AM05 gives tetragonal TaPt (P4/mmm) a density of states N(E) averaged over approximately E_F ± 0.4 eV of 0.589 states/eV per atom.

HSE06 predicts that hexagonal Sc₃Pb (P6₃/mmc) has a density of states N(E) averaged over approximately E_F ± 0.2 eV of 1.236 states/eV per atom.

rSCAN predicts that cubic Ag₃TeO₄F (P4̄3m) has a formation energy from the elements of -0.71 eV atom⁻¹.

SevenNet-0 (machine-learned potential) gives rhombohedral Sn₃PbO₆ (R3) a maximum phonon frequency at Γ (simulation cell) of 538.8 cm^-1.

PBEsol gives tetragonal YIn₂Al (P4/mmm) (remark: doubtful) a density of states N(E) averaged over approximately E_F ± 0.2 eV of 0.456 states/eV per atom and a Fermi-surface average of v_F of 6.250 10⁵ m/s.

DSH gives hexagonal Ba₄Nb₂O₉ (P6₃/m) a calculated minimum vertical band gap of 6.696 eV.

MACE-MPA-0 (machine-learned potential) gives scheelite-type calcium tungstate (+1% uniaxial strain along [001]) a strain-induced change in total energy of 0.367 meV per atom and a uniaxial tensile stress (negative in compression) of 0.863 GPa.

SCAN+rVV10 predicts that trigonal ZrTi₂Pt₃Si₃ (P3m1) has a formation energy from the elements of -1.23 eV atom⁻¹.

LDA gives Al2SbAs (P4/mmm) (-1.2% uniaxial strain along [110]) a density of states N(E) averaged over approximately E_F ± 0.2 eV of 0.526 states/eV per atom.

r2SCAN predicts that monoclinic InGaSe₃ (Cc) (remark: doubtful) has a hole eff. mass (directional harmonic avg.) of 0.469 m0.

PET-OMat-S (machine-learned potential) predicts that ReRh2 (Immm) has an atomic volume of 14.2 A^3/atom.

PBEsol predicts that orthorhombic ordered AlP₀.₂₅As₀.₇₅ (Amm2) (at 2 GPa) has a lowest zone-center optical phonon frequency (negative if imaginary) of 67.55 cm^-1, an isotropic average of the lattice thermal conductivity tensor at room temperature of 43.81 W m⁻¹ K⁻¹ and a lattice thermal conductivity (κ_xx + κ_yy + κ_zz)/3 at room temperature with one isotope per element of 43.81 W m⁻¹ K⁻¹.

PET-OMAD-S (machine-learned potential) gives cubic Zr₂RuPd (Fm3̄m) a bulk elastic modulus of 162 GPa.

PBEsol gives rhombohedral Ag₂PbSnCl₆ (R3) an atomic volume of 26.7 A^3/atom.

PBEsol predicts that ZnTeO4 (P2/c) (at 8 GPa) has a calculated minimum vertical band gap of 1.242 eV.

r2SCAN predicts that triclinic AgMnInTe₃ (P1) has an atomic volume of 33.2 A^3/atom.

LAK gives HgO2 (Pa-3) a density of states N(E) averaged over approximately E_F ± 0.4 eV of 0.203 states/eV per atom.

PET-OMat-S (machine-learned potential) predicts that orthorhombic In₂Al₂P₃Bi (Amm2) has an atomic volume of 26.3 A^3/atom.

PBEsol predicts that Nd3SrN (Pm-3m) has a formation energy from the elements of -0.37 eV atom⁻¹.

PBEsol+DMFT predicts that tetragonal LaTi₂Ga₂ (I4/mmm) has a calculated bandgap of 0.00 eV.

HSE06 predicts that Ba4SnGeSeS7 (P1) has an isotropic shear modulus μ (Hill approximation) of 13.07 GPa, a Hill-averaged Young's modulus of 33.21 GPa, a maximum phonon frequency at Γ (simulation cell) of 392.9 cm^-1, an enthalpy of mixing ΔH_mix from the P1 end members Ba₄Sn₂SeS₇ and Ba₄Ge₂SeS₇ of 7.279 meV per atom, a ν_VRH of 0.270 and a longitudinal wave velocity of the polycrystalline aggregate of 3.165 km/s.

r2SCAN predicts that Pt2CuAl5 (Pm) has a formation energy from the elements of -0.55 eV atom⁻¹.

r2SCAN predicts that hexagonal Hf₂ZnN (P6₃/mmc) (at 6 GPa) has a change in cell volume of -3.558 %.

PET-OMAD-S (machine-learned potential) gives AlN (F-43m) (+2.4% shear strain between [001] and [110]) a lowest zone-center optical phonon frequency (negative if imaginary) of 639.5 cm^-1.

AM05 gives hexagonal SrCo₃Ga₂ (P6/mmm) (on the lattice of SrIr3Ga2) a magnetization M of 0.42 μB per atom.

HSE06 gives monoclinic HfTi₂O₆ (C2) (remark: doubtful: it includes the strain energy of another functional's geometry) an enthalpy of mixing ΔH_mix from the C2/m end members HfO₂ and TiO₂ of 18.84 meV per atom.

LDA predicts that rhombohedral CsInBr₂ (R3̄m) has an electron band mass of 0.45 m0.

DD-PBE0+SOC predicts that triclinic NbS₂IBr (P1̄) has a calculated minimum vertical band gap of 2.497 eV.

HSE06 predicts that tetragonal Ni₅SiAs (P4/mmm) has a density of states N(E) averaged over approximately E_F ± 0.2 eV of 0.389 states/eV per atom, an isotropic shear modulus μ (Hill approximation) of 71.02 GPa, a Hill-averaged Young's modulus of 190.8 GPa, an elastic stiffness coefficient c11 of 283.4 GPa, an elastic stiffness coefficient c12 of 144.0 GPa and an elastic stiffness coefficient c13 of 178.2 GPa.

PBEsol gives tetragonal Ta₃Mo₂ (I4/mmm) a lowest zone-center optical phonon frequency (negative if imaginary) of 70.70 cm^-1, a phonon-limited in-plane resistivity ρ_ab at room temperature of 7.080 μΩ·cm, a ρ_c (phonon-limited, 300 K) of 10.17 μΩ·cm, an EPC constant λ of 0.508 and an electron mean free path at room temperature of 9.881 nm.

r2SCAN gives tetragonal MgPt₆Sn (P4/mmm) an atomic volume of 15.7 A^3/atom.

PBEsol gives MnCr2S4 (P-1) a bulk elastic modulus of 56 GPa.